DFT results

Formula & Space group & System & Method & Voronoi atomic spin population ρ [electrons] \\
\hline
monoclinic hafnia & - & S$_{O}$–W$_{Hf}$ pair, charge -1, spin 3/2, on the O site with 3 Hf at a mean 2.08 Å, about C1 symmetry, nucleus: Hf with 6 O at 2.09 to 2.21 Å and 1 S at 2.40 Å, 4.39 Å from the atom with the most spin & DD-PBE0 on HSE06 geometries & 0.025 \\
4H-silicon carbide & No. 186 & Ti$_{Si}$–C$_{i}$ pair, 4H polytype, charge -1, spin 1/2, on the quasi-cubic site of Si, about Cs symmetry, nucleus: C with 4 Si at 1.83 to 1.90 Å, 2.61 Å from the atom with the most spin, mean of 2 alike & r²SCAN on HSE06 geometries & 0.024 \\